Simulation summary

HISS run on PdNiSb in F-43m finished: density of states within about 0.2 eV of the Fermi level = 0.429 states/eV per atom, mean Fermi velocity = 10.14 10⁵ m/s
PBEsol run on InPt₂Ti₂(1 0 0) surface in No. 127, 7.4 Å thin film finished: density of states within about 0.2 eV of the Fermi level = 1.103 states/eV per atom
PBEsol run on RhSn₂, (101) surface slab, thickness ≈ 11 Å finished: density of states within about 0.2 eV of the Fermi level = 0.574 states/eV per atom
LDA run on Ag₂Al₂Cu in No. 166 finished: density of states within about 0.2 eV of the Fermi level = 0.302 states/eV per atom
HSE06 run on CuNi₂(0 0 1) surface in No. 15, 4.0 Å thin film (remark: doubtful: the cells may be in different spin or electronic states, so their differences needn't come from the stated change) finished: density of states within about 0.2 eV of the Fermi level = 0.293 states/eV per atom, spin polarisation near the Fermi level = -17.55 %, largest spin moment on one atom = 0.983 μB
r²SCAN+rVV10 run on AuCrTe₂(11-20) surface in No. 166, 7.9 Å thin film finished: density of states within about 0.2 eV of the Fermi level = 0.118 states/eV per atom, spin polarisation near the Fermi level = 57.26 %, largest spin moment on one atom = 3.522 μB
r²SCAN-L run on In₂IrLa(0 0 1) surface in No. 63, 4.1 Å thin film finished: density of states within about 0.2 eV of the Fermi level = 1.373 states/eV per atom
PBEsol run on Au₂In₆Sn in No. 164 finished: density of states within about 0.2 eV of the Fermi level = 0.341 states/eV per atom
r2SCAN run on C₃Nb₂Y₂(0 0 1) surface in No. 12, 10.9 Å thin film finished: density of states within about 0.2 eV of the Fermi level = 0.411 states/eV per atom
r²SCAN+SOC run on Ti3TaSn2 in P-3m1, (10-10) surface, 12.1 Å film finished: density of states within about 0.2 eV of the Fermi level = 0.874 states/eV per atom
HSE06 run on Hf6CuAs2 in P-62m, (10-10) surface, 6.3 Å film finished: density of states within about 0.2 eV of the Fermi level = 0.921 states/eV per atom
PBEsol run on Al₄Ge₂La₂Ni(1 0 0) surface in No. 139, 8.5 Å thin film finished: density of states within about 0.2 eV of the Fermi level = 0.561 states/eV per atom
BEEF-vdW run on Bi₄Sc₅Sn(1 1 0) surface in No. 87, 6.6 Å thin film finished: density of states within about 0.2 eV of the Fermi level = 0.617 states/eV per atom
rev-vdW-DF2 run on TaPtSe3Te in Cm, sheet, 1 layer finished: density of states within about 0.2 eV of the Fermi level = 0.616 states/eV per atom
HSE06 run on In₄SbTe₃(1 0 0) surface in No. 139, 9.2 Å thin film (remark: doubtful) finished: density of states within about 0.2 eV of the Fermi level = 0.318 states/eV per atom
HISS run on Ca3ZnAl3Ge2 in P-62m, (10-10) surface, 6.0 Å film finished: density of states within about 0.2 eV of the Fermi level = 0.612 states/eV per atom